| Crystal | Space group | Method | Remark | Magnetic moment per atom [μB per atom] |
|---|---|---|---|---|
| Na2O7V3 | P-3, No. 147 | r2SCAN+U | the magnetic order is undecided | 0.25 |
| BBeRuY | Pna21, No. 33 | DFT-r2SCAN | - | 0.00 |
| Rb3Cu5O4 | P21/c | r2SCAN+U | - | 0.00 |
| Bi2O4Sr | C2/m, No. 12 | HSE06+D3 | - | 0.00 |